Si(111) with a full monolayer of H, one bound to each top Si atom, surface Si atom (bonded to 3 Si, and to Mo of the adsorbate; level with the adsorbate-free surface's top heavy atom) beside the adsorbed product of the step Si-H* + MoO2Cl2 → Si-MoO2Cl* + HCl, coverage 0.87 × 10¹⁴ cm⁻² | HSE06 ΔSCF on r2SCAN+rVV10 geometries (remark: its lab check passed, but had no case like this; the product may have lower forms) | core-level Si 2p3/2 binding energy (from the vacuum level of the adsorbate-free surface, calibrated to one measured line) 104.12 eV | core-level Si 2p3/2 binding-energy shift (relative to the substrate's own line) 0.05 eV